First-principles data

A (101)-oriented surface of monoclinic W₂Gd₂O₉ (P2₁/c, no. 14) was studied in r2SCAN+U, where its γ_surf equals 0.9 J m⁻². Within r2SCAN+rVV10, the (10-11) surface of ScTe (P63/mmc) is found to have a γ_surf of 0.8 J m⁻².